First-principles data

a bilayer of H-WSeTe (Se-W-Te from the bottom) on H-WSeTe (Te-W-Se from the bottom) in AbA CbC stacking (sites lettered from the bottom, anions in capitals) was studied in rev-vdW-DF2 (remark: not checked against measurements; sensitive to the choice of valence shells), where its E − E(AbA BaB) equals 14.50 meV per unit cell and its interlayer distance between facing atomic planes equals 3.147 Å.